C10H8Br2F2Sb2Ni (P-1), lattice parameters set to C10H8Br2F2Sb2Pt values | LDA | density of states within about 0.4 eV of the Fermi level 0.216 states/eV per atom | largest spin moment on one atom 0.002 μB
Ni1 Se4 W1 (P2/c) | r²SCAN | density of states within about 0.4 eV of the Fermi level 0.626 states/eV per atom
Cd3 Se5 Sn3 Te1 (P4mm), lattice parameters set to Sn3Ge3Se5Te values | BLYP | density of states within about 0.4 eV of the Fermi level 0.181 states/eV per atom
Cu7 W6 (R-3m) | PBEsol | density of states within about 0.4 eV of the Fermi level 0.720 states/eV per atom | shear modulus (Hill average) 86.45 GPa | Young's modulus (Hill average) 233.7 GPa | elastic constant C11 363.1 GPa | elastic constant C12 242.9 GPa | elastic constant C13 171.2 GPa
Mo1 Pd1 Te4 (P21/c) | optB88-vdW | density of states within about 0.4 eV of the Fermi level 0.653 states/eV per atom
Mo7 W5 (P2/m), (001) plane strained biaxially by +1% | r²SCAN-L (remark: doubtful) | density of states within about 0.4 eV of the Fermi level 0.546 states/eV per atom
Co6 Ir1 Ti5 (Cmmm) | HSE06 | density of states within about 0.4 eV of the Fermi level 0.434 states/eV per atom
Ga1 Ni2 S3 (Cm), Cm atomic arrangement | r²SCAN | density of states within about 0.4 eV of the Fermi level 0.486 states/eV per atom | energy relative to the Cc order -31.68 meV/atom
In6 Rh4 Sc3 Zr3 (Amm2) | PBEsol | density of states within about 0.4 eV of the Fermi level 0.588 states/eV per atom
Mo3 S2 Te6 Ti1 (P3m1), pressure: 3 GPa | MVS | density of states within about 0.4 eV of the Fermi level 0.266 states/eV per atom
Pt1 S8 Sn2 Ta1 (P3m1), lattice parameters set to TaSn2PtSe8 values | r²SCAN+rVV10 | density of states within about 0.4 eV of the Fermi level 0.230 states/eV per atom
Co1 H2 O2, 2D sheet, parallel magnetic moments | PBEsol | density of states within about 0.4 eV of the Fermi level 0.584 states/eV per atom | spin polarisation near the Fermi level -91.86 % | largest spin moment on one atom 2.603 μB
Ge1 Pt1 Zr1 (Pnma), under biaxial strain of +1% in the (001) plane, other dimensions fixed | AM05 | density of states within about 0.4 eV of the Fermi level 0.310 states/eV per atom
P1 Se1 Si1 Te1 Y4 (Imma), ordering with C2/m symmetry, 50% of pairs unlike | LDA | density of states within about 0.4 eV of the Fermi level 0.292 states/eV per atom
Fe5 Pd1 Pt6 (Immm) | PBEsol | density of states within about 0.4 eV of the Fermi level 0.827 states/eV per atom | spin polarisation near the Fermi level -29.53 % | largest spin moment on one atom 3.037 μB
Co1 Ir3 (C2/m), spin spiral, turn angle 120° | vdW-DF2 | density of states within about 0.4 eV of the Fermi level 1.407 states/eV per atom | largest spin moment on one atom 1.333 μB